[PBEsol] WMo2Si6 (space group C222), uniaxial strain ∥ [100]: +2%, transverse dimensions constant: lowest optical phonon at the zone centre (negative if imaginary) = 167.9 cm⁻¹
[EAM (force field)] W2PtNi (space group Pmmm), +1% (001) biaxial strain: lowest optical phonon at the zone centre (negative if imaginary) = 26.22 cm⁻¹